Calculated properties

[r2SCAN] calcium metagermanate wollastonite(010) slab (P1̄), Ge-terminated, with CaO beneath, from the bulk band edges: EA = 1.89 eV
[r2SCAN with HSE06 band edges] GaMgO₄Sc (Imma), Zn(Ga) (remark: further charges may be stable): number of unpaired spins in charge state 0 = 1, number of unpaired spins in charge state -1 = 0.00
[r2SCAN with HSE06 band edges] CuGaOS (P2₁/c), Dy substituting for Cu, in the growth that favours it most (remark: further charges may be stable): ΔHf (EF = E_VBM + Eg/2) = 4.25 eV
[r2SCAN] CIn₂Y₆(110) slab (Fm3̄m), terminated by a half layer of Y, with Y₂In₂C beneath: surface energy = 1.20 J m⁻²
[r2SCAN] CaFe2O4-type strontium yttrium oxide(100) slab, terminated by a half layer of Sr, with O, O, Y₂O, O, O, Y₂O, O, O, 2 Sr and O beneath, from the bulk band edges: ionization energy = 4.21 eV
[HSE06] Ca2Nb2O7 (P21), (001) surface, ending in CaO over O, from the bulk band edges: EA = 2.72 eV
[r2SCAN] Zr₀.₂₃₃Y₀.₇₆₇N (Fm3̄m), statistically disordered mixed crystal: volume per atom = 13.9 Å^3/atom
[r2SCAN] tantalum monoboride(001) slab (Cmcm), TaB-terminated, with TaB beneath: workfunction = 3.60 eV [experiment: TaB (Cmcm): work function = 2.9 eV]
[r2SCAN] PtSnZr(111) slab (F4̄3m), Sn-terminated, with Pt beneath, from the bulk band edges: ionization energy = 4.66 eV
[HSE06] monoclinic ZrO2 (P21/c), Ca on Zr's site next to Mg on Zr's site (remark: the host may rearrange around Ca_Zr–Mg_Zr(-2)): (2-/4-) level relative to the valence band maximum = 2.03 eV, (2-/4-) level's depth below the conduction band minimum = 3.18 eV
[r2SCAN with HSE06 band edges] alpha-PbO2-type GeO2 (Pbcn), Ge vacancy, in the growth that favours it most (remark: further charges may be stable): ΔHf (EF = E_VBM + Eg/2) = 8.42 eV
[r2SCAN with HSE06 band edges] BaF₂O₅TeW (P2₁/c), Cl(O), Wyckoff 4e, x = 0.27, y = 0.74, z = 0.77: (+/0) level relative to the valence band maximum = 2.98 eV, (+/0) level's depth below the conduction band minimum = 1.56 eV, (0/-) level relative to the valence band maximum = 4.43 eV, (0/-) level's depth below the conduction band minimum = 0.10 eV
[r2SCAN+rVV10 with HSE06 band edges] Au2O(SeO3)2 (Pba2), F on O's site, site 2a at 0 0 0.69, in equilibrium with the phases into which the crystal would decompose (remark: further charges may be stable): ΔHf (EF = E_VBM + Eg/2) = 0.56 eV
[HSE06] diamond cubic silicon (Fd3̄m), nearest-neighbor V(Si)–Bi(Si) pair (remark: at or just beyond a band edge in HSE06): (2+/+) level relative to the valence band maximum = -0.01 eV, (2+/+) level's depth below the conduction band minimum = 1.16 eV, (-/2-) level relative to the valence band maximum = 1.14 eV, (-/2-) level's depth below the conduction band minimum = 0.01 eV
[HSE06] Ca₁₀O₂₄P₆Te(011̄1) slab (P3̄), O-terminated, with Ca and O beneath, from the bulk band edges: EA = 0.35 eV
[r2SCAN with HSE06 band edges] ClO₃SeSm (Pnma), Ce(Sm): N_unpaired (excluding 4f, q = +1) = 0.00, N_unpaired (excluding 4f, q = 0) = 1, N_unpaired (excluding 4f, q = -2) = 1, N_unpaired (excluding 4f, q = -3) = 0.00
[HSE06] Bi₃FeO₆(010) slab (Cmc2₁), terminated by 2 O, with O beneath, from the bulk band edges: EA = 3.44 eV
[HSE06] cubic germanium telluride(111) slab (Fm3̄m), terminated by a half layer of Ge, with Te beneath, from the bulk band edges: EA = 4.05 eV [experiment: GeTe (R3m): electron affinity = 4.2 eV (2e+20 carriers per cm³, from Al-Al2O3-GeTe junction, tunnelling)]
[r2SCAN+rVV10] SeTe₄Zn₅ (P3m1): theoretical smallest direct gap including spin–orbit coupling (SOC) = 0.75 eV
[r2SCAN] epsilon-dititanium nitride, dilute La(Ti) (remark: with a chemical potential of -0.37 eV for the replaced atom): solution energy relative to the elemental solute = 3.93 eV
[r2SCAN+rVV10] BaSrPtSi (R3m): basal spacing of the crystal = 8.57 Å, shortest interlayer contact distance d_min = 4.95 Å
[r2SCAN with HSE06 band edges] N₂SiSr (P2₁/c), Si(N), Wyckoff 4e, x = 0.28, y = 0.73, z = 0.12 (remark: further charges may be stable): 300 K emission peak width (FWHM) for capture of a CBM electron by the 0 charge state = 0.53 eV
[r2SCAN] H₇Mg₃Re(101̄0) slab (P6₃/mmc), Mg₂H₃-terminated, with 4 H beneath: surface energy = 0.50 J m⁻²
[r2SCAN with HSE06 band edges] Ca₂O₄Zr (Pbam), Pm(Ca), at the defect's most favorable μ limit (remark: further charges may be stable): ΔHf (EF = E_VBM + Eg/2) = -1.61 eV